Computed values

crystal; system; theory; remark; ionization rate constant Kiz for Maxwellian electrons at Te = 2 eV [m³/s]; ionization rate constant Kiz for Maxwellian electrons at Te = 3 eV [m³/s]; ionization rate constant Kiz for Maxwellian electrons at Te = 5 eV [m³/s]; ionization rate constant Kiz for Maxwellian electrons at Te = 10 eV [m³/s]
gaseous RuH2F; name: fluorodihydridoruthenium; binary-encounter-Bethe (BEB) theory on Hartree-Fock orbitals with an ωB97M-V threshold; "not checked against measurements; Hartree-Fock's electronic state may differ from DFT's; a species has a lower, rearranged form"; 1.8e-16; 1.4e-15; 9.2e-15; 4.8e-14
gaseous Cu(NH2)2; name: diamidocopper; binary-encounter-Bethe (BEB) theory on Hartree-Fock orbitals with an ωB97M-V threshold; "not checked against measurements; its ionization threshold is unsure; Hartree-Fock's electronic state may differ from DFT's"; 4.4e-16; 2.6e-15; 1.3e-14; 6e-14